Computed values

rev-vdW-DF2 gives the elementary step RhCl(CO)$_{2}$* → Rh(CO)$_{2}$* + Cl* on H-covered Rh(111) with 6.0 preadsorbed H atoms per nm² (supercell area of 1.01 nm²) a breaking Rh-Cl bond distance at the TS of 2.64 angstrom, an abs(ν$_{imag}$) at the TS, rigid slab of 58 1/cm, a net Bader charge on the adsorbate in the activated complex of -0.67 e and a ZPE(TS) − ZPE(reactant state) of -0.02 eV.